Relaxed structures from a DFT study of the aqueous oxidation of the Si-Si bond of Si(NH2)3-SiH3 (a cluster model of silicon-rich nitride) by HO2⁻; 3 further explicit waters, multistep oxidation

They can include metastable forms and fragments. Learned potentials proposed many of the starting structures.

The reactants' complex (16 H, 3 N, 5 O and 2 Si atoms, charge -1, singlet), relaxed in B3LYP-D4 in a continuum of water:
26
pbc="F F F"
N -1.361 1.667 1.272
Si -1.21 0.104 0.515
N -1.113 0.473 -1.181
N 0.261 -0.703 0.896
Si -2.966 -1.352 1.091
O 2.318 1.017 -0.588
O 1.539 1.343 -1.79
O 0.996 -2.661 -1.09
O 1.313 2.827 1.072
O 3.37 -1.213 -1.311
H -2.047 2.309 0.869
H -1.491 1.662 2.285
H -1.737 1.204 -1.527
H -1.17 -0.323 -1.817
H 0.365 -1.149 1.808
H 1.113 -0.185 0.638
H -4.281 -0.715 0.8
H -2.91 -2.632 0.33
H -2.95 -1.696 2.542
H 0.62 1.047 -1.557
H 1.864 -2.233 -1.275
H 0.621 -2.073 -0.392
H 1.741 2.151 0.464
H 0.388 2.502 1.159
H 3.748 -1.064 -2.19
H 2.978 -0.306 -1.024

The products' complex (16 H, 3 N, 5 O and 2 Si atoms, charge -1, singlet), relaxed in B3LYP-D4 in a continuum of water:
26
pbc="F F F"
N -0.064 -0.994 3.271
Si 0.161 -1.047 1.57
N 1.765 -1.106 0.898
N -0.552 -2.503 1.029
Si -2.276 0.404 -2.141
O 1.255 -0.957 -1.933
O -0.838 0.697 -1.476
O 1.17 2.666 1.003
O -0.48 0.384 1.06
O 0.626 2.854 -1.749
H 0.313 -1.744 3.847
H 0.019 -0.102 3.755
H 2.329 -1.925 1.126
H 2.339 -0.271 1.024
H -0.392 -2.839 0.082
H -1.464 -2.792 1.373
H -2.818 1.583 -2.888
H -2.24 -0.725 -3.122
H -3.312 0.039 -1.125
H -0.636 0.496 0.057
H 0.612 1.872 1.154
H 1.07 2.818 0.037
H 1.375 2.603 -2.309
H 0.467 -0.357 -1.853
H 0.049 2.028 -1.701
H 1.52 -1.08 -0.989

An intermediate (16 H, 3 N, 5 O and 2 Si atoms, charge -1, singlet), relaxed in B3LYP-D4 in a continuum of water:
26
pbc="F F F"
N -0.652 0.841 1.712
Si 0.08 -0.389 0.684
N -1.655 -0.473 -0.31
N -0.046 -2.116 0.999
Si 2.324 -0.08 1.571
O 0.855 0.018 -0.797
O 0.203 -0.203 -2.117
O -0.727 3.216 0.07
O -0.647 2.196 -2.535
O 0.446 -2.871 -1.791
H -1.651 0.797 1.922
H -0.149 1.102 2.559
H -2.256 -1.277 -0.117
H -2.231 0.367 -0.215
H -0.67 2.413 0.644
H -0.963 -2.529 1.175
H 2.43 -0.186 3.067
H 2.952 1.247 1.267
H 3.316 -1.087 1.07
H -1.329 -0.512 -1.299
H 0.625 -2.524 1.647
H -0.688 2.865 -0.85
H 0.023 2.659 -3.058
H -0.289 1.244 -2.416
H 0.371 -1.915 -2.067
H 0.327 -2.803 -0.815

An intermediate (16 H, 3 N, 5 O and 2 Si atoms, charge -1, singlet), relaxed in B3LYP-D4 in a continuum of water:
26
pbc="F F F"
N 0.78 0.84 0.926
Si 0.683 0.127 -0.701
N 1.627 -1.36 -0.159
N 1.783 0.663 -1.941
Si -1.161 -1.267 -1.336
O -0.563 1.464 -1.175
O -0.128 2.86 -0.971
O -1.261 -0.106 2.452
O -2.717 1.475 0.545
O 0.326 -2.524 1.986
H 1.612 0.593 1.462
H 0.67 1.853 0.953
H 2.567 -1.149 0.191
H 1.753 -2.054 -0.898
H 2.565 0.085 -2.232
H 1.516 1.328 -2.662
H -2.102 -0.732 -2.366
H -0.645 -2.546 -1.92
H -2.032 -1.693 -0.199
H 0.19 3.108 -1.855
H -0.483 0.268 1.914
H -1.17 0.282 3.335
H -1.964 1.482 -0.097
H -2.371 0.941 1.288
H -0.284 -1.814 2.264
H 0.808 -2.123 1.194
